DFT results

At the HSE06 level, Li substituting for Pd (site 1 of 5) in Pd7Ag5 [Pmm2] (1 in 21) shows an energy of substitution of -1.0 eV.
According to PBEsol, a substitutional manganese impurity at the nickel site (MnNi) in monoclinic NiAu3 [C2/m, no. 12] (1 in 8) has an energy of substitution of -0.4 eV.
According to r2SCAN, a substitutional nickel impurity at the iridium site (NiIr) (next to 3 Al and 6 Th) in trigonal ThIrAl [P31m, no. 157] (1 in 9) has an energy of substitution of 1.3 eV.
At the HSE06 level, a substitutional gold impurity at the iridium site (AuIr) in D019 WIr3 [P63/mmc, no. 194] (1 in 18) shows an energy of substitution of 2.2 eV.